- orthorhombic In2B25P27 (Imm2, No. 44), close pair: GFN1-xTB (tight binding) energy change ΔE on forming the pair from isolated defects -0.406 eV
- Mn7RuN8 (P4/mmm), far pair: PET-OMat-S (machine-learned potential) (remark: not the ground state) energy change ΔE on forming the pair from isolated defects 0.033 eV
- Hg7BiO8 (Cm), far pair: optPBE-vdW (remark: doubtful: it includes the strain energy of another functional's geometry) energy change ΔE on forming the pair from isolated defects -0.879 eV
- triclinic GaPb5STe5 (P1, No. 1), far pair: optB88-vdW (remark: doubtful: it includes the strain energy of another functional's geometry) energy change ΔE on forming the pair from isolated defects -0.390 eV